Computed values

formula; system; functional; remark; slab KE at t = 30.4 fs [eV]; slab KE at t = 39.2 fs [eV]; slab KE at t = 48 fs [eV]; slab KE at t = 57.5 fs [eV]; slab KE at t = 66.6 fs [eV]; slab KE at t = 75.5 fs [eV]
β-phase Si3N4(0001), clean and reconstructed; one impact of a neutral 25 eV Ne atom, normal incidence, impact parameters 1.78 Å to N (0.8 Å deep) and 0.46 Å to Si (1.9 Å deep), slab at 0 K, depth measured from the topmost host atom, positive inward; r2SCAN molecular dynamics; one trajectory, not a mean; 9.48; 5.85; 5.83; 6.55; 6.31; 6.39